DFT results

At the r2SCAN+U level, mullite-type BiMn$_{2}$O$_{5}$ (temperature: 300) (remark: without scattering by spins) shows a largest eigenvalue of κ$_{lat}$ (r2SCAN+U, phonon BTE, T = 300 K) of 6.30 W/(m K), an average κ$_{L}$ at room temperature without isotope scattering (r2SCAN+U, phonon BTE) of 5.57 W/(m K), an a-axis lattice thermal conductivity κ$_{lat}$ at room temperature (r2SCAN+U, phonon BTE) of 4.67 W/(m K), a r2SCAN+U phonon thermal conductivity in the b direction at room temperature from the Boltzmann transport equation of 5.64 W/(m K) and a c-axis lattice thermal conductivity at room temperature from the Boltzmann transport equation with r2SCAN+U of 6.30 W/(m K).

According to r2SCAN+U, Gd$_{7}$Mo$_{7}$O$_{30}$ (R$\bar{3}$, No. 148) (temperature: 300) (remark: without scattering by spins) has a largest eigenvalue of κ$_{lat}$ (r2SCAN+U, phonon BTE, T = 300 K) of 1.63 W/(m K), an average κ$_{L}$ at room temperature without isotope scattering (r2SCAN+U, phonon BTE) of 1.63 W/(m K), an a-axis lattice thermal conductivity κ$_{lat}$ at room temperature (r2SCAN+U, phonon BTE) of 1.63 W/(m K), a r2SCAN+U phonon thermal conductivity in the b direction at room temperature from the Boltzmann transport equation of 1.63 W/(m K) and a c-axis lattice thermal conductivity at room temperature from the Boltzmann transport equation with r2SCAN+U of 1.62 W/(m K).

According to r2SCAN+U, AgCu$_{3}$O$_{2}$ (I4$_{1}$32, No. 214) (temperature: 300) has a largest eigenvalue of κ$_{lat}$ (r2SCAN+U, phonon BTE, T = 300 K) of 1.54 W/(m K), an average κ$_{L}$ at room temperature without isotope scattering (r2SCAN+U, phonon BTE) of 1.57 W/(m K), a four-phonon contribution to the total scattering rate of heat-carrying phonons at room temperature (BTE, r2SCAN+U) of 22.7 %, a thermal-conductivity-weighted median phonon mean free path Λ$_{50}$ at room temperature (Boltzmann transport, r2SCAN with Hubbard U) of 3.6 nm, an a-axis lattice thermal conductivity κ$_{lat}$ at room temperature (r2SCAN+U, phonon BTE) of 1.54 W/(m K) and a r2SCAN+U phonon thermal conductivity in the b direction at room temperature from the Boltzmann transport equation of 1.54 W/(m K).

According to r2SCAN+U, TlPb$_{2}$Mg$_{2}$V$_{3}$O$_{12}$ (I4$_{1}$/acd, No. 142) (temperature: 300) has a largest eigenvalue of κ$_{lat}$ (r2SCAN+U, phonon BTE, T = 300 K) of 0.95 W/(m K), an average κ$_{L}$ at room temperature without isotope scattering (r2SCAN+U, phonon BTE) of 0.89 W/(m K), a four-phonon contribution to the total scattering rate of heat-carrying phonons at room temperature (BTE, r2SCAN+U) of 16.6 %, a thermal-conductivity-weighted median phonon mean free path Λ$_{50}$ at room temperature (Boltzmann transport, r2SCAN with Hubbard U) of 1.5 nm, an a-axis lattice thermal conductivity κ$_{lat}$ at room temperature (r2SCAN+U, phonon BTE) of 0.95 W/(m K) and a r2SCAN+U phonon thermal conductivity in the b direction at room temperature from the Boltzmann transport equation of 0.95 W/(m K).

At the r2SCAN+U+rVV10 level, NaTi2BrCl8 (C2/c) shows a largest eigenvalue of κ$_{lat}$ (r2SCAN+U, phonon BTE, T = 300 K) of 0.81 W/(m K).

According to r2SCAN+U+rVV10, CoAlO$_{3}$ (R$\bar{3}$, No. 148) (temperature: 300) has a largest eigenvalue of κ$_{lat}$ (r2SCAN+U, phonon BTE, T = 300 K) of 47.84 W/(m K), an average κ$_{L}$ at room temperature without isotope scattering (r2SCAN+U, phonon BTE) of 47.34 W/(m K), a four-phonon contribution to the total scattering rate of heat-carrying phonons at room temperature (BTE, r2SCAN+U) of 2.0 %, a thermal-conductivity-weighted median phonon mean free path Λ$_{50}$ at room temperature (Boltzmann transport, r2SCAN with Hubbard U) of 93.3 nm, an a-axis lattice thermal conductivity κ$_{lat}$ at room temperature (r2SCAN+U, phonon BTE) of 47.84 W/(m K) and a r2SCAN+U phonon thermal conductivity in the b direction at room temperature from the Boltzmann transport equation of 47.84 W/(m K).

According to r2SCAN+U, ZnFeGaO$_{4}$ (Imma, No. 74) (temperature: 300) (remark: without scattering by spins) has a largest eigenvalue of κ$_{lat}$ (r2SCAN+U, phonon BTE, T = 300 K) of 20.40 W/(m K), an average κ$_{L}$ at room temperature without isotope scattering (r2SCAN+U, phonon BTE) of 20.11 W/(m K), an a-axis lattice thermal conductivity κ$_{lat}$ at room temperature (r2SCAN+U, phonon BTE) of 19.55 W/(m K), a r2SCAN+U phonon thermal conductivity in the b direction at room temperature from the Boltzmann transport equation of 19.58 W/(m K) and a c-axis lattice thermal conductivity at room temperature from the Boltzmann transport equation with r2SCAN+U of 20.40 W/(m K).

According to r2SCAN+U, β-chromium phosphate (Cmcm, No. 63) (temperature: 300, grain: 20) (remark: without scattering by spins) has a largest eigenvalue of κ$_{lat}$ (r2SCAN+U, phonon BTE, T = 300 K) of 40.76 W/(m K), an average κ$_{L}$ at room temperature without isotope scattering (r2SCAN+U, phonon BTE) of 33.67 W/(m K), an a-axis lattice thermal conductivity κ$_{lat}$ at room temperature (r2SCAN+U, phonon BTE) of 40.76 W/(m K), a r2SCAN+U phonon thermal conductivity in the b direction at room temperature from the Boltzmann transport equation of 29.50 W/(m K) and a c-axis lattice thermal conductivity at room temperature from the Boltzmann transport equation with r2SCAN+U of 30.00 W/(m K).